Formula  Symmetry  Case  Theory  Remark  Seebeck coefficient (1e+18 cm⁻³ doping, 600 K) [uV/K]  Seebeck coefficient (1e+19 cm⁻³ doping, 600 K) [uV/K]  Seebeck coefficient (1e+20 cm⁻³ doping, 600 K) [uV/K]  Seebeck coefficient (1e+21 cm⁻³ doping, 600 K) [uV/K]
Sr2ZnZrS5  Cmc21  holes  r²SCAN with spin–orbit coupling  The undoped crystal's own electrons and holes change the coefficient by 10 μV/K or more up to 10¹⁸ per cm³ at 900 K, and the second set's often at heavier doping and lower temperature too. Those values hang on the gap, and on giving electrons and holes the same relaxation time. r2SCAN usually makes a gap too narrow. HSE06 gives these bands a gap of 1.73 eV  640  442  254  97
CaIrIn4  Pmma  holes  r²SCAN with spin–orbit coupling  The undoped crystal's own electrons and holes change the coefficient by 10 μV/K or more up to 10²¹ per cm³ at 300 K, up to 10²¹ at 600 K and up to 10²¹ at 900 K, and the second set's often at heavier doping and lower temperature too. Those values, of which some even have their sign reversed, hang on the overlap, and on giving electrons and holes the same relaxation time. HSE06 gives these bands no gap  2  2  1  -2
LiBeBO3  P-1  holes  r²SCAN with spin–orbit coupling  The holes are so heavy that they may hop rather than move in bands, which the calculation assumes  841  643  445  246
Ba3Hf2O5S2  I4/mmm  holes  r²SCAN with spin–orbit coupling  -  762  563  365  169